According to HSE06, NaCl-type MgSe (-1.5% axial strain in the [111] direction) has a calculated lowest direct bandgap of 3.497 eV. When unstrained MgSe (zinc blende, F-43m) is measured, the band gap is 4.05 eV (300 K). At the LDA level, NiCuAl$_2$ (P$\bar{6}$m2) shows a V/N of 12.3 Å^3/atom. According to r²SCAN+D3(BJ)-ATM, ScBC (P6$_3$/mmc) has a formation energy from the elements of -0.74 eV atom⁻¹. According to r²SCAN, B$_2$PSb (P$\bar{4}$m2) has a density ρ of 4.940 g/cm^3, an avg. NN distance r$_{NN}$ of 2.074 Å, a lattice parameter a of 3.445 Å, a cell parameter along the c axis of 4.940 Å and an avg. NN distance at the Sb site (4 neighbors) of 2.223 Å. At the HSE06 level, NaLiSrBr₄ (No. 8) (at 3 GPa) shows a calculated lowest direct bandgap of 5.721 eV. According to vdW-DF-cx, Ba2ZrGeO6 (Fm-3m) has a formation energy from the elements of -3.06 eV atom⁻¹. At the DD-r²SCANH level, Li$_2$ClBr (P$\bar{4}$m2) shows a calculated E$_{gap}$ of 8.43 eV. According to LDA, Pb$_2$SnSTe$_2$ (P3m1) has a V/N of 28.8 Å^3/atom. At the GGA-PBEsol level, Fe2CoIr6 (P-31m) (+3% biaxial strain in the (0001) plane) shows an out-of-plane strain normal to (0001) of -1.530 %. At the r²SCAN level, Y$_2$SiTe (P4/mmm) (remark: without LO-TO splitting) shows a maximum zone-center phonon frequency (no LO-TO splitting) of 233 1/cm. At the PET-OMAD-S (machine-learned potential) level, Cd$_2$HgS$_2$Se (P1) shows a V/N of 22.7 Å^3/atom. At the LDA level, Mg$_2$STe (R3m) (under +1.5% shear between [1$\bar{1}$00] and [0001]) shows a strain-induced change in total energy of 0.205 meV/atom and a shear stress of 0.161 GPa. According to SCAN+rVV10, Co2PbGe2 (P-3m1) has a formation energy from the elements of 0.22 eV atom⁻¹. According to GGA-PBEsol, Ge4RuP4 (P1) (-1.5% biaxial strain in the (001) plane) has a lowest q = 0 optical phonon frequency ν$_{opt}$ (minus sign if imaginary) of 129.6 1/cm. At the HSE06 level, Ca$_3$Hg$_2$P$_4$ (C2/m) shows a V/N of 22.3 Å^3/atom. At the HSE06+D3 level, 3R-MoS$_2$ (+1% axial strain in the [1$\bar{1}$00] direction) shows a calculated lowest direct bandgap of 2.226 eV, a strain-induced change in total energy of 1.139 meV/atom and a uniaxial stress (tension positive) of 2.232 GPa. At the SevenNet-0 (machine-learned potential) level, Sc3Ru2Ir (P4/mmm) shows a G$_H$ of 39.99 GPa, a Hill-averaged Young's modulus of 110.2 GPa, an elastic stiffness constant C$_{11}$ of 213.7 GPa, an elastic stiffness constant C$_{12}$ of 119.9 GPa, an elastic stiffness constant C$_{13}$ of 117.1 GPa and an elastic stiffness constant C$_{33}$ of 212.8 GPa. According to SevenNet-0 (machine-learned potential), Mg5InZn (P4/mmm) (remark: without LO-TO splitting) has a maximum zone-center phonon frequency (no LO-TO splitting) of 214 1/cm. At the r²SCAN+D3(BJ) level, Sc$_2$GeS$_4$ (R$\bar{3}$m) shows a density ρ of 3.047 g/cm^3, an avg. NN distance r$_{NN}$ of 2.432 Å, a lattice parameter a of 3.558 Å, a cell parameter along the c axis of 43.36 Å and an avg. NN distance at the S site (3 neighbors) of 2.435 Å. According to DD-PBE0, Zn$_2$SiO$_4$ phase III (+0.5% (010) biaxial strain) has a calculated lowest direct bandgap of 6.306 eV. Experiment gives unstrained Zn2SiO4 (willemite, R-3) a band gap of 5.4 eV. According to HSE06, TaNbAsP (Pc) has a calculated E$_{gap}$ of 0.00 eV. According to HSE06, Rb$_2$CaCl$_2$I$_2$ (I4/mmm) (+2% (001) biaxial strain) has a calculated E$_{gap}$ of 5.09 eV. At the rev-vdW-DF2 level, WMoS4 (P-6m2) (-1% uniaxial strain along [11-20]) (remark: without LO-TO splitting) shows a maximum zone-center phonon frequency (no LO-TO splitting) of 461 1/cm. At the WC level, MoPAs (Cmc2$_1$) (-2.25% (001) biaxial strain) shows an electronic density of states near the Fermi level (within about 0.2 eV) of 0.163 states/eV per atom.